Simulation summary

the +1.5%-strained HO–Si(CH₂)–O–Si–CCH dimer surface was studied in Quantum ESPRESSO (PBE, equivalent core), where its O 1s shift equals 0.25 eV and its Si 2p shift of the right atom equals 1.46 eV.
Within VASP (PBE, initial state), the +1%-strained H₃CO–Si–CH₂–Si(O)(O)–Br dimer structure is found to have a O 1s shift of -0.39 eV and a Si 2p shift of the right atom of 1.67 eV.
Within r²SCAN ΔSCF with a full core hole, the +0.5%-strained HO–Si(O)–O–Si–PH₂ dimer surface is found to have a O 1s shift of -0.27 eV and a Si 2p shift of the right atom of 1.26 eV.
Within VASP (PBE, half hole), H3C–Si–NH–Si–OCH3 dimers at −1% strain is found to have a O 1s shift of 0.23 eV and a Si 2p shift of the left atom of 0.90 eV.
Within Quantum ESPRESSO (PBE, equivalent core), the −1%-strained H₃CO–Si–NH–Si(O)(O)–H dimer structure is found to have a O 1s shift of 0.30 eV and a Si 2p shift of the right atom of 3.37 eV.
the H₃C-Si-Si(O)(O)-OH dimer structure was studied in VASP (PBE, half hole), where its O 1s shift equals 0.89 eV, its Si 2p shift of the left atom equals 0.56 eV and its Si 2p shift of the right atom equals 2.96 eV.
Within VASP (PBE, initial state), H3C–Si–O–Si–OCH3 dimers is found to have a O 1s shift of 0.03 eV and a Si 2p shift of the left atom of 0.42 eV.
the F–Si(O)(O)–CH₂–Si–CH₃ dimer structure at a strain of +1% was studied in VASP (PBE, half hole), where its O 1s shift equals -0.39 eV, its Si 2p shift of the left atom equals 3.65 eV and its Si 2p shift of the right atom equals 0.55 eV.
Within VASP (PBE, half hole), H3CO–Si(O)(O)–Si–NH2 dimers at +0.5% strain is found to have a O 1s shift of 0.57 eV and a Si 2p shift of the left atom of 2.72 eV.